Fe occupying an interstitial site at a (111) extrinsic fault in Si (space group Fd-3m) (charge state 0) was studied in r2SCAN (VASP), where its Fe Bader charge (most energetically favorable site at or next to the fault plane) equals -0.1 e, its closest iron–silicon contact at the energetically preferred site in or adjoining the fault equals 2.196 Å, its Bader charge of Fe far from the fault equals 0.2 e, its smallest iron–silicon separation well away from the fault equals 2.390 Å and its relaxation volume at a bulk-like site far from the fault plane equals 0.3 Å^3.
one Fe atom on suspended single-layer h-BN with a 21.8° tilt GB made of 5-7 rings, N-N bonded (adsorbed state for incidence from below) was studied in r2SCAN+rVV10, where its Bader charge on the Fe atom equals 0.24 e, its Hirshfeld spin moment of Fe equals 3.92 μB, its M_tot equals 4 μB, its shortest Fe–N distance d_min equals 2.24 Å and its shortest Fe–B distance d_min equals 2.30 Å.